zinc-blende SiGe (110) surface, 9.9-Å-thick slab passivated with hydrogen | DFT (PBE) | slab thickness between the outermost non-H nuclei: 7.867 Å | minimum interatomic distance excluding H atoms: 2.410 Å
trigonal AlInAsSb in P3m1, neutral As vacancy (VAs), 36-atom cell, μi = μi(pure element) | DFT (PBEsol) (remark: doubtful: it includes the strain energy of another functional's geometry) | defect formation enthalpy ΔHf: 1.7 eV